DFT results

formula  space group  system  functional  remark  result
luzonite Ga<sub>3</sub>AlAs<sub>4</sub>  P-43m, cubic  hafnium dopant on an aluminum site (Hf<sub>Al</sub>), an ordered alloy  r²SCAN with HSE06 band edges  this method missed its lab check on levels  zero-phonon line for hole capture in charge state 0 1.39 eV; relaxation energy for hole capture in charge state 0 0.06 eV; 300 K emission peak width (FWHM) for capture of a VBM hole by the 0 charge state 0.14 eV
tetragonal magnesium zinc selenide MgZnSe<sub>2</sub>  P-4m2, tetragonal  bismuth dopant on a zinc site (Bi<sub>Zn</sub>), an ordered alloy  HSE06  -  zero-phonon line for hole capture in charge state 0 2.24 eV; relaxation energy for hole capture in charge state 0 0.76 eV; mean phonon energy ħω for hole capture at q = 0 17 meV; Huang–Rhys factor (lower bound) for hole capture in the 0 charge state 43.3; classical barrier for nonradiative hole capture in charge state 0 0.73 eV; PL peak position for radiative hole capture by the 0 charge state 1.48 eV
cubic magnesium zinc selenide MgZn<sub>3</sub>Se<sub>4</sub>  P-43m, cubic  chromium dopant on a zinc site (Cr<sub>Zn</sub>), an ordered alloy  DD-RSH-CAM  this method missed its lab check on levels  0–0 transition energy for electron capture starting from charge state +1 2.86 eV; lattice reorganization energy λ (e⁻ capture, initial q = +1) 0.49 eV; average phonon energy ⟨ħω⟩ for electron trapping at a defect of charge +1 26 meV; lower-bound estimate of the Huang–Rhys parameter S for electron trapping in charge state +1 18.7; classical NMP barrier (e⁻ capture, initial charge state +1) 2.89 eV; PL band maximum ħω_max for radiative capture of a CBM electron in charge state +1 2.37 eV
CuAu-I GaAlAs<sub>2</sub>  -  rhenium dopant on an aluminum site (Re<sub>Al</sub>), an ordered alloy  r²SCAN with HSE06 band edges  -  0–0 transition energy for electron capture starting from charge state +1 1.26 eV; lattice reorganization energy λ (e⁻ capture, initial q = +1) 0.09 eV; emission linewidth at room temperature for electron capture by the +1 charge state 0.16 eV
cubic Al<sub>8</sub>SbAs<sub>7</sub>  F-43m, cubic  gold dopant on an aluminum site (Au<sub>Al</sub>), an ordered alloy, on the 16e site with 3 As + 1 Sb neighbours at a mean 2.49 Å  r²SCAN with HSE06 band edges  -  0–0 transition energy for electron capture starting from charge state 0 0.96 eV; lattice reorganization energy λ (e⁻ capture, initial q = 0) 0.13 eV; average phonon energy ⟨ħω⟩ for electron trapping at a defect of charge 0 33 meV; lower-bound estimate of the Huang–Rhys parameter S for electron trapping in charge state 0 3.8; classical NMP barrier (e⁻ capture, initial charge state 0) 1.38 eV; emission linewidth at room temperature for electron capture by the 0 charge state 0.20 eV
YAG (Y3Al5O12)  Ia-3d  Au on Y's site  r²SCAN with HSE06 band edges  -  0–0 transition energy for electron capture starting from charge state 0 3.63 eV; lattice reorganization energy λ (e⁻ capture, initial q = 0) 1.18 eV; average phonon energy ⟨ħω⟩ for electron trapping at a defect of charge 0 67 meV; lower-bound estimate of the Huang–Rhys parameter S for electron trapping in charge state 0 17.7; classical NMP barrier (e⁻ capture, initial charge state 0) 1.28 eV; emission linewidth at room temperature for electron capture by the 0 charge state 0.71 eV
orthorhombic Si<sub>2</sub>CN<sub>4</sub>  Aea2, orthorhombic  potassium dopant on a silicon site (K<sub>Si</sub>)  r²SCAN with HSE06 band edges  an unsure finite-size correction  0–0 transition energy for electron capture starting from charge state -2 2.90 eV; lattice reorganization energy λ (e⁻ capture, initial q = -2) 0.96 eV; average phonon energy ⟨ħω⟩ for electron trapping at a defect of charge -2 100 meV; lower-bound estimate of the Huang–Rhys parameter S for electron trapping in charge state -2 9.6; classical NMP barrier (e⁻ capture, initial charge state -2) 0.98 eV; emission linewidth at room temperature for electron capture by the -2 charge state 0.75 eV
cubic magnesium zinc selenide MgZn<sub>7</sub>Se<sub>8</sub>  F-43m, cubic  iridium dopant on a zinc site (Ir<sub>Zn</sub>), an ordered alloy, on the 4b site with 4 Se neighbours at a mean 2.47 Å  DD-RSH-CAM  -  0–0 transition energy for electron capture starting from charge state +1 2.39 eV; lattice reorganization energy λ (e⁻ capture, initial q = +1) 0.36 eV; average phonon energy ⟨ħω⟩ for electron trapping at a defect of charge +1 25 meV; lower-bound estimate of the Huang–Rhys parameter S for electron trapping in charge state +1 14.2; classical NMP barrier (e⁻ capture, initial charge state +1) 2.89 eV; PL band maximum ħω_max for radiative capture of a CBM electron in charge state +1 2.03 eV
cubic indium aluminum phosphide InAl<sub>3</sub>P<sub>4</sub>  P-43m, cubic  fluorine dopant on a phosphorus site (F<sub>P</sub>), an ordered alloy  r²SCAN with HSE06 band edges  -  0–0 transition energy for electron capture starting from charge state +2 1.37 eV; lattice reorganization energy λ (e⁻ capture, initial q = +2) 0.49 eV; average phonon energy ⟨ħω⟩ for electron trapping at a defect of charge +2 18 meV; lower-bound estimate of the Huang–Rhys parameter S for electron trapping in charge state +2 26.7; classical NMP barrier (e⁻ capture, initial charge state +2) 0.40 eV; emission linewidth at room temperature for electron capture by the +2 charge state 0.38 eV
rhombohedral LaAlO<sub>3</sub>  R-3c, rhombohedral  nitrogen at an interstitial site (N<sub>i</sub>)  HSE06  a lower state may be missing; this method missed its lab check on levels  0–0 transition energy for electron capture starting from charge state 0 2.81 eV; lattice reorganization energy λ (e⁻ capture, initial q = 0) 1.23 eV; average phonon energy ⟨ħω⟩ for electron trapping at a defect of charge 0 90 meV; lower-bound estimate of the Huang–Rhys parameter S for electron trapping in charge state 0 13.6; classical NMP barrier (e⁻ capture, initial charge state 0) 0.51 eV; PL band maximum ħω_max for radiative capture of a CBM electron in charge state 0 1.58 eV
Mg3CdTe4  P-43m  As on Cd's site, an ordered alloy  DD-RSH-CAM  -  zero-phonon line for hole capture in charge state 0 1.89 eV; relaxation energy for hole capture in charge state 0 0.95 eV; mean phonon energy ħω for hole capture at q = 0 17 meV; Huang–Rhys factor (lower bound) for hole capture in the 0 charge state 55.1; classical barrier for nonradiative hole capture in charge state 0 0.23 eV; PL peak position for radiative hole capture by the 0 charge state 0.94 eV
zinc-blende CdTe  -  rhodium dopant on a cadmium site (Rh<sub>Cd</sub>)  DD-RSH-CAM  may be too deep  zero-phonon line for hole capture in charge state -1 1.40 eV; relaxation energy for hole capture in charge state -1 0.25 eV; mean phonon energy ħω for hole capture at q = -1 13 meV; Huang–Rhys factor (lower bound) for hole capture in the -1 charge state 19.5; classical barrier for nonradiative hole capture in charge state -1 1.29 eV; PL peak position for radiative hole capture by the -1 charge state 1.14 eV